At the HSE06-D3(BJ)//r²SCAN+rVV10 with a ωB97M-V cluster correction level, the etch step (*O)SiCl3 + HCl(g) → *OH + SiCl4(g) (HCl breaking the last Si-O back bond; once the site has reacted with 2 HCl) on α-cristobalite SiO₂(101) with a surface chlorine density of 4.9 nm⁻² (simulation box with 1.63 nm² in-plane area) (remark: not checked against measurements) shows an adsorption energy before reaction (negative if bound) of -0.22 eV, a reaction energy (from the separated reactants to the separated products) of 0.60 eV, a reaction energy (from the separated reactants to the adsorbed products, before desorption) of 0.10 eV and a desorption energy of the gaseous product of 0.50 eV.

At the RPBE//r²SCAN+rVV10 level, the reaction Y* + 3 F* + 3 SiBr4(g) → Y vacancy + YBr3(g) + 3 SiFBr3(g) at a top Y atom (originally bonded to 8 F) on YF₃(010) facet (periodic surface cell, 1.66 nm² in area) (remark: r2SCAN+rVV10 missed its lab check on which materials etch) shows an overall reaction energy per atom removed of 2.31 eV.

At the HSE06 on r²SCAN geometries level, a Zn atom (bonded to 4 O at 1.99 to 2.14 Å) in amorphous In-Ga-Zn oxide (In:Ga:Zn = 1:2:1) (defect-free, quenched sample 5) (remark: such values missed their lab check; a learned potential made the glass) shows a quadrupole coupling C_Q of ⁶⁷Zn of -24.6 MHz.

According to r²SCAN+rVV10, the reaction SiCl4(g) → SiCl3* + Cl* (dissociative adsorption) at two neighbouring top atoms (bare Si and bare Si) on otherwise H-covered 4H-SiC(0001) (0.98 nm² cell) (remark: its electronic state is in doubt) has a zero-point correction to the reaction energy (from the separated reactants to the product) of 0.04 eV.

According to r²SCAN+rVV10, the etch step HF(g) → F (on 1 Si) + H (on 1 N), with the surface's N-Si parted (HF splitting its H-F bond, starting over Si and N) on clean β-Si₃N₄(10-10) surface (simulation box with 1.32 nm² in-plane area) (remark: not checked against measurements) has an adsorption energy before reaction (negative if bound) of -0.71 eV and a reaction energy (from the separated reactants to the product) of -2.75 eV.

According to DFT-r2SCAN, an O atom (bonded to 3 In; to 4 In without the defect; 3.00 Å from the defect) at an O vacancy with one H 3.9 Å away (charge -1; as H on metal; the missing O was bonded to 2 In and 1 Ga; the metals nearest to the vacant site are In at 1.6 Å, In at 2.0 Å, In at 2.9 Å, In at 3.5 Å and Ga at 3.5 Å) in amorphous InGaZnO4 of low density (5.24 g/cm³) (remark: not checked against measurements; a learned potential made the glass; metals trap two of the electrons, and in HSE06 such forms are almost never as stable as charge +1; without the cell's charged background, about 0.2 eV higher per unit of positive charge; with the core hole its sign may differ) has an initial-state O 1s binding-energy shift (relative to its element's mean in the defect-free film) of -0.35 eV and an initial-state O 1s binding-energy shift (relative to the same atom without the defect) of -0.35 eV.

According to r²SCAN on PBEsol geometries, a random distribution of S on the Ru sublattice of Ru (P6₃/mmc) (12.0 defects per 100 lattice sites) (remark: many defects may have changed form on relaxing) has a rough share of the projected density of states at the Fermi level (on Ru) of 98 % and a rough share of the projected density of states at the Fermi level (on S) of 2 %.

According to harmonic transition-state theory on RPBE//rev-vdW-DF2, the reaction Ir(acac)(CO)2* → Ir(acac)(CO)* + CO* on Ir(111) precovered with 2.5 acac per nm² (1.61 nm² cell, acac: acetylacetonate) (remark: may be too fast, as any rise to the separated fragments isn't counted) has a log10 of the reaction probability per collision from the gas (300 °C, if the layer doesn't block it) of -20.3.

According to rev-vdW-DF2 with HSE06 band edges, Sr on Ge's site in rutile GeO2 (P42/mnm) (with the pure elements as reservoirs) (remark: not converged with the cell's size; not checked against measurements) has a formation energy with Fermi level in mid gap of 4.49 eV and a most stable charge with Fermi level in mid gap of -2 e.

At the DFT-r2SCAN level, Ru in an interstitial position in GaAs (total spin moment of 0 μB in the +2 charge state and 1 μB in the +1 charge state) (remark: the carrier changes its orbital on the way; such barriers missed their lab check, and real ones can be far lower) shows a Marcus capture barrier (electron capture at charge +2) of 0.78 eV, a classical capture barrier from the configuration-coordinate curves (hole capture at charge +1) of 0.00 eV and a Marcus capture barrier (hole capture at charge +1) of 0.00 eV.

According to PBE0-D3(BJ)//ωB97X-D3(BJ), the product complex of the gas-phase ligand exchange TaCl5 + GeH4 → TaHCl4 + GeH3Cl (singlet) (remark: not checked against measurements) has an enthalpy at 298 K relative to the separated reactants of 33.7 kJ/mol.

At the DFT-r2SCAN level, a Zn atom (bonded to 3 O and 1 H; to 4 O without the defect; 1.98 Å from the defect) at an O vacancy holding one H (charge +1; as H on metal; the missing O was bonded to 1 In and 3 Zn; nearest metals In at 1.8 Å, Zn at 2.1 Å, Zn at 2.3 Å, Zn at 3.1 Å and Zn at 3.3 Å) in amorphous indium-zinc oxide (1:1 In:Zn) (remark: not checked against measurements; a learned potential made the glass; includes a lasting rearrangement of the glass; without the cell's charged background, about 0.2 eV higher per unit of positive charge; with the core hole its sign may differ) shows an initial-state Zn 1s binding-energy shift (relative to its element's mean in the defect-free film) of 1.06 eV and an initial-state Zn 1s binding-energy shift (relative to the same atom without the defect) of 1.04 eV.

According to DFT-PBEsol, silver at the Σ9 (114)[1-10] symmetric tilt grain boundary in fcc rhodium (1.23 nm² per solute atom) (remark: only its sign in r2SCAN was checked against measurements; the fracture surfaces are metastable) has a Rice-Wang change in the work of separation per solute atom (negative if embrittling) (solute at its most stable site on either fracture surface) of -0.82 eV.

At the transition-state theory with Eckart tunneling on PBE0-D3(BJ)//ωB97X-D3(BJ) (ωB97X-V for some structures) level, the gas-phase ligand exchange Ru(acac)2(CO)2 + AlCl3 → Ru(acac)Cl(CO)2 + Al(acac)Cl2 (acac: acetylacetonate) (remark: not checked against measurements; in ωB97M-V at 300 °C it's limited by collisions, so only an upper bound; overstated, as the saddle lies below the reactants) shows a log10 of the rate constant in cm³ molecule⁻¹ s⁻¹ (100 °C, high-pressure limit) of -9.6, a log10 of the rate constant in cm³ molecule⁻¹ s⁻¹ (200 °C, high-pressure limit) of -9.6, a log10 of the rate constant in cm³ molecule⁻¹ s⁻¹ (300 °C, high-pressure limit) of -9.6 and a log10 of the rate constant in cm³ molecule⁻¹ s⁻¹ (400 °C, high-pressure limit) of -9.6.

According to DFT-HSE06, a La–Sc defect pair (La_{Hf}–Sc_{Hf}) in m-HfO₂ (charge -1, spin 1/2, about C1 symmetry, nucleus: O with 1 O at 2.11 Å, 3 Hf at 2.16 to 2.18 Å and 1 Sc at 2.63 Å, 2.11 Å from the atom with the most spin) (remark: this charge is never the stable one) has a principal ¹⁷O hyperfine value (smallest in size) of -4.21 MHz, a principal ¹⁷O hyperfine value (middle in size) of -4.99 MHz, a principal ¹⁷O hyperfine value (largest in size) of -230 MHz and a core-polarization part of the isotropic ¹⁷O hyperfine coupling of 64.2 MHz.

According to HSE06 on r²SCAN geometries, an O atom (bonded to 1 In and 2 Zn; to 2 In and 2 Zn without the defect; 2.77 Å from the defect) at an O vacancy holding two H (charge +2; as one H on metal and a hydroxyl; the missing O was bonded to 1 In and 3 Zn; nearest metals Zn at 1.9 Å, Zn at 2.0 Å, In at 2.2 Å, Zn at 2.2 Å and Zn at 2.8 Å) in amorphous In-Zn oxide (In:Zn = 1:2) (remark: such values missed their lab check; a learned potential made the glass) has a quadrupole coupling C_Q of ¹⁷O of 4.97 MHz.